- ZnGaInO4 in No. 10, nearest-neighbor Zn_Ga–Si_Ga pair, row-type Ga/Zn arrangement, net charge: 0, defect symmetry: C1: RPBE at r2SCAN's lattice ⟨d(Si–O)⟩ over 4 O neighbors of the defect Si 1.668 angstrom
- monoclinic HfO2, nearest-neighbor V_O–Si_Hf pair, net charge +2, O site (CN = 3) + O site (CN = 4), symmetry C1: HSE06 at r2SCAN's lattice ⟨d(Si–O)⟩ over 4 O neighbors of the defect Si 1.677 angstrom